DFT results

## MgNiAl4 (Pmma)
DFT-r2SCAN results
CIELAB lightness: 86
a* value: 0.00
CIELAB b*: -2
C*: 2

## Y4PtSn8 (Pmm2)
DFT-r2SCAN results
CIELAB lightness: 79
a* value: 0.00
CIELAB b*: 2
C*: 2

## CaLaRh2 (Fm-3m)
DFT-r2SCAN results
CIELAB lightness: 74
a* value: 1
CIELAB b*: 2
C*: 2

## 1T-molybdenum disulfide
r2SCAN+rVV10 results
CIELAB lightness: 66
a* value: 5
CIELAB b*: 11
C*: 12

## Mg4Pt2AgAu (R-3m)
DFT-r2SCAN results
CIELAB lightness: 89
a* value: -3
CIELAB b*: 2
C*: 3

## Ti2GaGe (P21/m)
DFT-r2SCAN results
CIELAB lightness: 75
a* value: 0.00
CIELAB b*: 1
C*: 1

## CsCl-type uranium monobismuthide
r2SCAN+rVV10 results
CIELAB lightness: 77
a* value: -5
CIELAB b*: 8
C*: 9

## Ti2MoC3 (Pnma)
DFT-r2SCAN results
CIELAB lightness: 71
a* value: 1
CIELAB b*: -5
C*: 6

## Sc4Cu2AuZn (R-3m)
DFT-r2SCAN results
CIELAB lightness: 68
a* value: 6
CIELAB b*: 4
C*: 7

## BaPd3Si2 (C2/m)
DFT-r2SCAN results
CIELAB lightness: 79
a* value: 1
CIELAB b*: 11
C*: 11

## LaAu2Ge (P63/mmc)
DFT-r2SCAN results
CIELAB lightness: 75
a* value: 0.00
CIELAB b*: 1
C*: 1

## ScCo4Cu (F-43m)
DFT-r2SCAN results
CIELAB lightness: 82
a* value: 2
CIELAB b*: 6
C*: 6

## BaLaNi4Si2 (P-6m2)
DFT-r2SCAN results
CIELAB lightness: 76
a* value: 2
CIELAB b*: 6
C*: 6

## BaLa2In3 (P4/mmm)
DFT-r2SCAN results
CIELAB lightness: 83
a* value: -4
CIELAB b*: 5
C*: 6

## Li4Pt (I4/m)
DFT-r2SCAN results
CIELAB lightness: 85
a* value: 5
CIELAB b*: 13
C*: 14

## Y2Au4Ga5 (Fmmm)
DFT-r2SCAN results
CIELAB lightness: 84
a* value: 1
CIELAB b*: 3
C*: 3